Computed values

Task: estimate the r²SCAN result for RbLiCd3O4 (No. 8).
Answer: average Bader charge of Rb 0.82 e, average Bader charge of Li 0.89 e, average Bader charge of Cd 1.15 e and average Bader charge of O -1.29 e